Si-I, pair made of substitutional As and substitutional Zn, charge 0, spin 1/2, about Cs symmetry, nucleus: Si with 1 Zn at 2.34 Å and 3 Si at 2.34 Å, 3.96 Å from the atom with the most spin by DD-PBE0 on HSE06 geometries => net spin on the atom (in its Voronoi cell) 0.008 electrons